DFT results

1. an As dangling bond (backed by one Al, one Ga and one In) near the interface of Al2O3 on As-terminated In0.5Ga0.5As(001), 1.1 Å into the In0.5Ga0.5As from interface 1, the upper As-terminated (001) face of In0.5Ga0.5As against Al2O3, total charge 0, reaction: As-H + H′2 → As-H′ + HH′: HSE06 + transition-state theory with a kT/h prefactor (remark: one path at one site in one model; an end point may not be fully relaxed; more than one step, with one saddle converged; not checked against measurements) log10(k$_{f}$/s⁻¹) with zero-point energy correction at 125 °C 3.7, log10(k$_{f}$/s⁻¹) with zero-point energy correction at 400 °C 7.7, common logarithm of the zero-point-corrected back-reaction rate in s⁻¹ at 125 °C 3.7, common logarithm of the zero-point-corrected back-reaction rate in s⁻¹ at 400 °C 7.7
2. SiO$_{2}$ on Si$_{0.5}$Ge$_{0.5}$(001) strained to the silicon lattice, Si dangling bond (backed by two Si and one Ge, a model of the Pb1 centre) near the interface, 1.0 Å into the Si0.5Ge0.5 from interface 1, total charge 0, reaction: Si• + HCl → Si-Cl + H: r²SCAN + transition-state theory with a kT/h prefactor (remark: one path at one site in one model; a route with other bond changes is lower; not checked against measurements) log10(k$_{f}$/s⁻¹) with zero-point energy correction at 125 °C -5.2, log10(k$_{f}$/s⁻¹) with zero-point energy correction at 400 °C 2.4, common logarithm of the zero-point-corrected back-reaction rate in s⁻¹ at 125 °C 9.3, common logarithm of the zero-point-corrected back-reaction rate in s⁻¹ at 400 °C 11.0